* Ni1 P1 Pt5 [#123], Cu_Ni, 1 in every 4 substituted: GGA-PBEsol (remark: doubtful: the cells may be in different spin or electronic states, so their differences needn't come from the stated change) net spin moment of the cell 3.361 μB
* Be1 Cd1 Se2(100) surface [#33], thickness t = 16.8 Å: GGA-PBEsol surface energy 0.4 J/m²
* Fe4 Hf1 Pd1 [#216], Hf_Fe[0], 24 atoms/cell: r²SCAN+rVV10 density of states within about 0.4 eV of the Fermi level 0.711 states/eV per atom, spin polarisation near the Fermi level -44.68 %, net spin moment of the cell 33.91 μB, largest spin moment on one atom 2.641 μB
* Mo1 Se4 Ta2 Te2 [#156], Sb_Te (site 2 of 2), 1 in every 8 substituted: MS-PBEl (remark: doubtful: the cells may differ in a second way, such as a distortion that only some of them made, so their differences needn't come from the stated change) density of states within about 0.4 eV of the Fermi level 0.568 states/eV per atom
* Au3 Bi1 Ca4 [#166]: GGA-PBEsol volume 25 Å³ per atom
* Co2 Fe1 Si1 [#225], Cr_Fe, 1 in every 8 substituted: HSE06 density of states within about 0.4 eV of the Fermi level 0.122 states/eV per atom, spin polarisation near the Fermi level 98.98 %, net spin moment of the cell 46 μB, largest spin moment on one atom 3.281 μB
* C2 Pt1 U2 [#139], Zr_U, 1 in every 10 substituted: LDA density of states within about 0.4 eV of the Fermi level 1.761 states/eV per atom, spin polarisation near the Fermi level 39.78 %, net spin moment of the cell 8.489 μB, largest spin moment on one atom 0.781 μB
* Cr1 F6 In1 Sn1 [#143], isolated sheet, layer number N = 1: MS1 net moment 0.3 μB per atom
* Cu1 La1 Ni1 Si2(100) surface [#119], thickness t = 8.2 Å: r²SCAN computed band gap 0.0 eV
* Zr2Ti3NbN6 [Pmm2], neutral Ti vacancy (site 1 of 3), 48-atom cell: HSE06 density of states within about 0.4 eV of the Fermi level 0.305 states/eV per atom
* Al1 C1 O1 Y1 [#166], As_C, 1 in every 8 substituted: GGA-PBEsol (remark: doubtful) substitution energy -0.7 eV
* BeZn3Se4 [R3m], (11-20) surface, 7.8 Å film: HISS (remark: doubtful: it includes the strain energy of another functional's geometry) surface energy 0.4 J/m²
* La3Ru [Pnma]: r²SCAN density of states within about 0.4 eV of the Fermi level 1.054 states/eV per atom
* 2H delafossite YCuO2, P_Cu, 1 in every 8 substituted: HSE06 lattice constant a 3.529 Å, lattice constant c 11.42 Å, mean distance from the doped site to its 2 nearest neighbours 1.865 Å, change in volume per atom 0.465 %
* BaAgSi [P213], (001) surface, 6.8 Å film: TASK work function 3.0 eV
* Ca1 F3 Rb1 [#127]: GGA-PBEsol shear modulus (Hill average) 26.88 GPa, Young's modulus (Hill average) 68.47 GPa, elastic constant C11 75.36 GPa, elastic constant C12 36.58 GPa, elastic constant C13 30.02 GPa [experimental value: Ca1 F3 Rb1 (cubic perovskite, Pm-3m): shear modulus = 27.28 GPa (298 K, Hill average of measured single-crystal elastic constants, ultrasonic pulse)]
* Pt2 Se10 Sn2 Ti1 [#156], Nb_Pt (site 1 of 2), 1 in every 6 substituted: MACE-MPA-0 (machine-learned potential) (remark: doubtful: it includes the strain energy of another functional's geometry) substitution energy -0.7 eV
* SrZn2 [P6/mmm], (11-20) surface, 11.1 Å film: HSE06 computed band gap 0.0 eV
* Ag1 Pd4(10-11) surface [#166], thickness t = 7.1 Å: BEEF-vdW (remark: doubtful: it includes the strain energy of another functional's geometry) surface energy 1.4 J/m²
* Co1 Fe2 Pt3 [#123]: MACE-MPA-0 (machine-learned potential) bulk modulus 218 GPa
* O6 Sn1 Ta2 [#15], Pb_Sn, 1 in every 4 substituted: r²SCAN substitution energy -0.3 eV
* tialite (Al2TiO5), Ni_Al, with 25% nickel: r²SCAN+rVV10 net spin moment of the cell 1 μB, largest spin moment on one atom 0.871 μB
* CsGeSbBr6 [P312]: GGA-PBEsol volume 40 Å³ per atom
* BaCa [P4/nmm], (100) surface, 11.7 Å film: HSE12s (remark: doubtful: it includes the strain energy of another functional's geometry) surface energy 0.4 J/m²
* Cu1 F6 Mg1 Na1(11-20) surface [#149], thickness t = 10.3 Å: r²SCAN+rVV10 (remark: doubtful: the run may have ended in a false, metastable or unconverged electronic or spin state) largest spin moment on one atom 1.228 μB
* Co2 Ga1 W1 [#123], Ga_W[0], pure-element reservoirs, 32-atom supercell: SOGGA11 (remark: doubtful: it includes the strain energy of another functional's geometry) defect formation energy 0.1 eV
* orthorhombic ZnSiN2 [Pna21]: r²SCAN+D3(BJ) computed widest gap near the Fermi level 3.957 eV, computed gap between filled and empty levels 3.957 eV
* Co1 Ir2 Sc3 [#164], Zr_Sc (next to 1 Co and 7 Ir), with 5.56% zirconium: HSE06 density of states within about 0.4 eV of the Fermi level 0.268 states/eV per atom, largest spin moment on one atom 1.631 μB
* Hf1 S2 Se2 Ta1 [#8], isolated sheet, thickness of 2 layers: HISS (remark: doubtful) work function 5.5 eV
* Co1 Ir2(100) surface [#12], thickness t = 4.7 Å: r²SCAN+rVV10 computed band gap 0.0 eV
* Ag3 Cu1 In4 Te8 [#81], Tl_In (site 2 of 3), 1 in every 8 substituted: HSE06 (remark: doubtful: it includes the strain energy of another functional's geometry) substitution energy 0.8 eV
* Al1 Pt1 Th1 [#189]: r²SCAN lattice constant a 7.303 Å, lattice constant c 4.166 Å, density 11.75 g/cm³, mean distance to the nearest neighbour 2.838 Å, shortest distance between two atoms 2.678 Å [experimental value: a = 7.271 Å (Fe2P type, along a)]